Simulation summary

We ran GGA-PBEsol on neutral Pt on the Ru site in cubic Ru$_3$Pt (No. 221) (cell size N$_{atoms}$ = 32) and found that its density of states within about 0.4 eV of the Fermi level is 1.030 states/eV per atom.
When MoCrC2 (P-3m1) is calculated with r²SCAN, the density of states within about 0.4 eV of the Fermi level is 0.441 states/eV per atom.
When a neutral O vacancy (site 2 of 2) in Na2IrO3 (C2/m) (36-atom cell) is calculated with GGA-PBEsol, the density of states within about 0.4 eV of the Fermi level is 0.499 states/eV per atom, the spin polarisation near the Fermi level is -21.52 %, the net spin moment of the cell is 3.984 μB and the largest spin moment on one atom is 0.357 μB.
When orthorhombic PdS2 (Pbca) is calculated with rev-vdW-DF2, the density of states within about 0.4 eV of the Fermi level is 0.158 states/eV per atom.
When rhombohedral ZrMoS$_4$ (No. 160) is calculated with rev-vdW-DF2 (remark: doubtful), the density of states within about 0.4 eV of the Fermi level is 0.186 states/eV per atom.
When a neutral Ti-on-Hf antisite in HfTiS2Se2 (P2/m) (24-atom cell) is calculated with PBE+D3(BJ), the density of states within about 0.4 eV of the Fermi level is 0.208 states/eV per atom.
When a neutral La vacancy in La2Al2I (P63/mmc) (30-atom cell) is calculated with GGA-PBEsol, the density of states within about 0.4 eV of the Fermi level is 0.556 states/eV per atom.
When a substitutional Nb impurity at the Ta site (site 1 of 2) in monoclinic Ta$_3$Ti$_2$C$_5$ (No. 12) (dopant: Nb, 16.7%) is calculated with GGA-PBE, the density of states within about 0.4 eV of the Fermi level is 0.300 states/eV per atom.
We ran PBE+D3(BJ) on a neutral vacancy on the W sublattice (site 2 of 2) in orthorhombic TaW$_2$MoSe$_8$ (No. 25) (cell size N$_{atoms}$ = 24) and found that its density of states within about 0.4 eV of the Fermi level is 0.611 states/eV per atom.
When triclinic IrRh$_2$Co$_3$ (No. 1) is calculated with r²SCAN, the density of states within about 0.4 eV of the Fermi level is 0.943 states/eV per atom, the spin polarisation near the Fermi level is -26.99 % and the largest spin moment on one atom is 2.164 μB.
When monoclinic TaNbW$_2$S$_2$O$_6$ (No. 8) is calculated with GGA-PBEsol, the density of states within about 0.4 eV of the Fermi level is 0.377 states/eV per atom.
We ran GGA-PBE on N substituting for C (site 1 of 2) in HfMoC (P31m) (1 in 9) and found that its density of states within about 0.4 eV of the Fermi level is 0.487 states/eV per atom.